compound; case; functional; remark; smallest-magnitude principal value of the ⁶⁹Ga hyperfine tensor [MHz]; intermediate-magnitude principal value of the ⁶⁹Ga hyperfine tensor [MHz]; ⁶⁹Ga A-tensor eigenvalue of largest magnitude [MHz]
hexagonal gallium nitride; substitutional magnesium on the gallium site neighboring a gallium-site vacancy (Mg_Ga–V_Ga), charge -1, spin 3/2, about C1 symmetry, nucleus: Ga with 4 N at 1.93 to 1.95 Å, 5.15 Å from the atom with the most spin; HSE06 hybrid DFT; the isotropic part lacks core polarization; -30.9; -33.6; -34.4